Q: What does optPBE-vdW give for In1 Te1 (P6₃/mmc)?
A: The electronic density of states near the Fermi level (within about 0.4 eV) is 0.365 states/eV per atom.

Task: estimate the GGA-PBEsol result for Cl5 K1 Rb1 Ti1 (Pmmm) (1/1 superlattice).
Answer: electronic density of states near the Fermi level (within about 0.4 eV) 0.352 states/eV per atom, degree of spin polarisation around EF 92.83 % and highest spin moment of any atom 0.730 μB

Task: estimate the rSCAN result for PdCu4Au2 (P-4m2).
Answer: electronic density of states near the Fermi level (within about 0.4 eV) 0.284 states/eV per atom

Q: What does HSE give for Al1 Ga1 Ni1 Pt2 Ti1 (Pmm2) (1/1 superlattice)?
A: The electronic density of states near the Fermi level (within about 0.4 eV) is 0.487 states/eV per atom.

Task: estimate the PBEsol+SOC result for Ca2 Co2 Si1 Sn1 (P2₁/m) (2/2 superlattice).
Answer: electronic density of states near the Fermi level (within about 0.4 eV) 0.776 states/eV per atom

Q: What does rev-vdW-DF2 give for MnSeS (P3m1) (3 + 3 superlattice)?
A: The electronic density of states near the Fermi level (within about 0.4 eV) is 0.518 states/eV per atom, the degree of spin polarisation around EF is -31.73 % and the highest spin moment of any atom is 2.775 μB.

Q: What does r2SCAN-L give for Sb1 Sn1 Ti4 (P-3m1) (2/2 superlattice)?
A: The electronic density of states near the Fermi level (within about 0.4 eV) is 1.046 states/eV per atom.

Q: What does optB88-vdW give for Hf2ZrTaW4Si4 (Amm2) (1 + 1 superlattice)?
A: The electronic density of states near the Fermi level (within about 0.4 eV) is 0.671 states/eV per atom.

Q: What does LDA give for C1 Ti2 (I4₁/amd)?
A: The electronic density of states near the Fermi level (within about 0.4 eV) is 0.814 states/eV per atom.

Task: estimate the GGA-PBEsol result for Co3 Ir2 Ni3 (Pmm2) (1/1 superlattice).
Answer: electronic density of states near the Fermi level (within about 0.4 eV) 1.222 states/eV per atom, degree of spin polarisation around EF -37.08 % and highest spin moment of any atom 1.748 μB

Q: What does v2-sregTM give for Fe1 Ge2 La2 Ru1 (P2₁/m) (2/2 superlattice)?
A: The electronic density of states near the Fermi level (within about 0.4 eV) is 0.768 states/eV per atom.

Q: What does GGA-PBEsol give for Cu3 Mg2 Pt1 (R-3m)?
A: The electronic density of states near the Fermi level (within about 0.4 eV) is 0.298 states/eV per atom.

Task: estimate the r²SCAN result for As1 Hf1 P1 Rh2 (P3m1) (1/1 superlattice).
Answer: electronic density of states near the Fermi level (within about 0.4 eV) 0.485 states/eV per atom

Q: What does OFR2 give for Co2 Cu1 (I4/mmm)?
A: The electronic density of states near the Fermi level (within about 0.4 eV) is 0.845 states/eV per atom, the degree of spin polarisation around EF is -61.84 % and the highest spin moment of any atom is 1.612 μB.

Task: estimate the r²SCAN result for Al2 Mg4 Ni1 Pd1 (P-6m2) (1/1 superlattice).
Answer: electronic density of states near the Fermi level (within about 0.4 eV) 0.327 states/eV per atom

Task: estimate the r²SCAN result for Ge1 Si1 V2 Zr2 (P4mm).
Answer: electronic density of states near the Fermi level (within about 0.4 eV) 0.479 states/eV per atom

Q: What does LDA give for Cu3Sn (P63/mmc)?
A: The electronic density of states near the Fermi level (within about 0.4 eV) is 0.267 states/eV per atom.

Task: estimate the AM05 result for C2 Cr1 V4 Zr1 (Amm2) (1/1 superlattice).
Answer: electronic density of states near the Fermi level (within about 0.4 eV) 0.742 states/eV per atom

Q: What does optB88-vdW give for Ca2 Pt1 Rh1 Si2 (P2₁/m) (2/2 superlattice)?
A: The electronic density of states near the Fermi level (within about 0.4 eV) is 0.564 states/eV per atom.

Q: What does LDA give for As1 P1 S2 U2 (P4/nmm) (2/2 superlattice)?
A: The electronic density of states near the Fermi level (within about 0.4 eV) is 1.701 states/eV per atom, the degree of spin polarisation around EF is 58.59 % and the highest spin moment of any atom is 1.773 μB.

Q: What does LDA give for A15 Mo3Sn (Pm-3n)?
A: The electronic density of states near the Fermi level (within about 0.4 eV) is 0.589 states/eV per atom.

Task: estimate the rMS-RPBEl result for Co1 Ir1 Li1 Si1 (F-43m) (1/1 superlattice).
Answer: electronic density of states near the Fermi level (within about 0.4 eV) 0.378 states/eV per atom

Task: estimate the r²SCAN result for Mn2 Ta4 V1 W1 (P4/mmm) (2/2 superlattice).
Answer: electronic density of states near the Fermi level (within about 0.4 eV) 0.701 states/eV per atom

Q: What does r²SCAN give for Ge1 Pt2 Y1 (P6₃/mmc)?
A: The electronic density of states near the Fermi level (within about 0.4 eV) is 0.388 states/eV per atom.